## La2Rh3PtP4 [C222], neutral C interstitial, 30-atom cell, from the pure elements
PET-OMat-S (machine-learned potential) results
defect formation enthalpy ΔH_f: 2.25 eV

## HgCd2Mg3S6 [Cm], neutral magnesium vacancy (site 2 of 3), 36-atom cell, from the pure elements
SevenNet-0 (machine-learned potential) results
defect formation enthalpy ΔH_f: 4.93 eV

## ordered Zr0.25Ti0.75Fe [P4/mmm], neutral zirconium antisite on the titanium site (site 2 of 3), 32-atom cell, from the pure elements
r²SCAN+rVV10 results
defect formation enthalpy ΔH_f: 0.67 eV

## AlCuPt2 [I4/mmm], neutral platinum antisite on the copper site, 32-atom cell, from the pure elements
r²SCAN+SOC results
remark: doubtful: it includes the strain energy of another functional's geometry
defect formation enthalpy ΔH_f: 0.78 eV

## Pt2Ti2Se7Te [Pm], neutral platinum antisite on the titanium site (site 2 of 2), 24-atom cell, from the pure elements
DFT (PBEsol) results
remark: doubtful: it includes the strain energy of another functional's geometry
defect formation enthalpy ΔH_f: 2.95 eV

## Zr6HfSc [P-6m2], neutral native zirconium interstitial, 24-atom cell, from the pure elements
PET-OMat-S (machine-learned potential) results
defect formation enthalpy ΔH_f: 2.87 eV

## AgMgCa4 [P4/mmm], neutral native silver interstitial, 24-atom cell, from the pure elements
DFT (r2SCAN) results
defect formation enthalpy ΔH_f: 0.14 eV

## ordered In0.75Ga0.25N [R-3m], neutral gallium antisite on the indium site (site 2 of 2), 32-atom cell, from the pure elements
DFT (PBEsol) results
defect formation enthalpy ΔH_f: -0.31 eV